{"compound": "Pd2Rb2S3", "space_group": "Fmmm", "method": "r²SCAN+rVV10", "formation energy [eV per atom]": -0.9}
{"compound": "HfZr2Al12C12", "space_group": "P3m1", "method": "r2SCAN meta-GGA", "formation energy [eV per atom]": -0.3}